DFT results

## SiH3CH3(ads) → SiH2CH3(ads) + H(ads) on Si-terminated PtSi(011), axes b < a < c, at an Pt precoverage of 17.7 nm⁻², surface cell area 1.58 nm²
r2SCAN+rVV10//rev-vdW-DF2 results
remark: the same calculation in rev-vdW-DF2 missed its lab check on clean surfaces' barriers; an adsorbed state may be short-lived; no saddle was found on the path
E_max(proposed path) − E(separately adsorbed products): 1.33 eV

## H2O2(ad) → 2 OH(ad) on Mo(110) (CO precoverage: 12.5 nm⁻²), surface cell area 1.12 nm²
RPBE//rev-vdW-DF2 results
remark: no saddle was found on the path
E_max(proposed path) − E(separately adsorbed products): 4.22 eV

## decomposition of Si3H8* to SiH3SiH2* + SiH3* on t-WSi2(112) with Si termination and a precoverage of 12.9 O/nm², surface cell area 1.24 nm²
optB88-vdW//rev-vdW-DF2 results
remark: the same calculation in rev-vdW-DF2 missed its lab check on clean surfaces' barriers; the surface itself rearranges; the layer rearranges into a higher form than its reference, and a lower one may exist; may include a further rebuilding of the surface; a lower path may have been missed; no saddle, and the path may rise further
E_max(proposed path) − E(separately adsorbed products): 3.32 eV
Ea,app along the proposed path (gas-phase reactant as reference): 2.36 eV

## O3* → O2* + O* on Ru(10-15) with 2.2 trimethylenemethane units per nm² preadsorbed, 1.35 nm² cell, tmm: trimethylenemethane
RPBE//rev-vdW-DF2 results
remark: the layer rearranges into a lower form than its reference; an adsorbed state may be short-lived; it may split as it lands; the layer has a lower arrangement that the search missed; the layer rearranges into a higher form than its reference, and a lower one may exist; the search may have missed a lower arrangement of the layer; the barrier may be far too high, as the top wasn't joined to the reactant; no saddle, as the path falls straight to the products; further bonds break past the saddle
E_max(proposed path) − E(separately adsorbed products): 4.13 eV

## the reaction Si3H8* → SiH3SiHSiH3* + H* on Si-terminated NbSi2(10-12) precovered with 6.5 Br per nm², 1.53 nm² cell
rev-vdW-DF2 results
remark: this method missed its lab check on clean surfaces' barriers; the surface itself rearranges; the layer rearranges into a higher form than its reference, and a lower one may exist; an adsorbed state may be short-lived; the barrier may be far too high, as the top wasn't joined to the reactant; getting through the layer probably has a higher barrier; no saddle, as the path falls straight to the products
E_max(proposed path) − E(separately adsorbed products): 0.81 eV